Calculations on orthorhombic potassium chromium trifluoride (KCrF₃) (space group Pnma, #62) with r2SCAN+rVV10 yield a formation energy per atom of -2.90 eV per atom.